First-principles data

fluorite-type PtSn2, (111) slab, slab thickness = 11.3 Å
functional: DFT (PBEsol)
remark: doubtful: it includes the strain energy of another functional's geometry
specific surface energy: 0.62 J/m2

orthorhombic Hg2SiO4 (Fddd), freestanding sheet, 1-layer-thick film
functional: PBE+D3
remark: doubtful: it includes the strain energy of another functional's geometry
formation energy: -1.13 eV atom⁻¹

trigonal MnFeTe2 (P-3m1)
functional: RPBE
magnetic moment: 1.25 Bohr magnetons per atom

hexagonal indium(II) telluride (P-6m2), freestanding sheet, 3-layer slab
functional: PBE+D3(BJ)
valence band maximum below the vacuum level: 4.82 eV

tetragonal Pb2TeS (P4/mmm)
functional: MACE-MPA-0 (machine-learned potential)
polycrystalline shear modulus in the Voigt-Reuss-Hill approximation: 20.94 GPa
isotropic Young's modulus in the Voigt–Reuss–Hill (VRH) scheme: 53.69 GPa
formation energy referenced to the Fm-3m phases of PbS and PbTe: 79.63 meV/atom
isotropic Poisson ratio (VRH): 0.282
longitudinal wave velocity of the polycrystalline aggregate: 3.032 km s⁻¹
transverse wave speed cT in a polycrystalline solid: 1.671 km s⁻¹

tetragonal Ag2CoSn (P4/nmm), (100) slab, slab thickness = 8.2 Å
functional: DFT (PBEsol)
specific surface energy: 1.32 J/m2

orthorhombic TaMo5 (Cmmm)
functional: PW91
electronic DOS in a window of about ±0.2 eV centered on the Fermi energy: 0.541 states/eV per atom

Mo4S5Se3 (P3m1), neutral Se-on-S antisite (site 5 of 5), 36-atom cell
functional: PBE+D3(BJ)
mean outward NN displacement Δr around the defect: 0.042 angstrom
greatest distance moved by any host atom: 0.047 angstrom